Simulation summary

transition-state theory on r²SCAN-D4//PBE0-D3(BJ) predicts that the gas-phase reaction SiH3(NSi2H6) + NH3 → SiH3(NH2) + disilazane (NSi2H6: disilylamido) (remark: not checked against measurements; the barrier from the reactants' complex may be much higher) has a base-10 logarithm of the per-molecule reaction rate in s⁻¹ at 200 °C and p(co-reactant) = 100 Pa of -9.7, a base-10 logarithm of the per-molecule reaction rate in s⁻¹ at 300 °C and p(co-reactant) = 100 Pa of -7.6 and a base-10 logarithm of the per-molecule reaction rate in s⁻¹ at 400 °C and p(co-reactant) = 100 Pa of -6.1.
r²SCAN ΔSCF on r²SCAN+rVV10 geometries gives an N atom (in C6H23HfN6Ti; bonded to H, Ti and Hf; donating an H bond to N) of the adsorbed product of the step Hf-N-H* + Ti(NMe2)4 → Hf-N-Ti(NMe2)3* + HNMe2 (earlier: HfCl4 binds at N-H and loses Cl as HCl, then NH3 replaces the grafted group's Cl with NH2, releasing HCl (three times)) on β-Si3N4(0001) with 6.0 NH2 and 6.0 NH per nm² (coverage 0.67 per nm²) (remark: not checked against measurements; the product may have lower forms) a N 1s binding energy shift relative to N bonded to 2 C and Ti in gas-phase TDMAT of -3.49 eV, an initial-state part of the N 1s shift (relative to N bonded to 2 C and Ti in gaseous Ti(NMe2)4) of -2.10 eV and a final-state (screening) part of the N 1s shift (relative to N bonded to 2 C and Ti in gaseous Ti(NMe2)4) of -1.39 eV.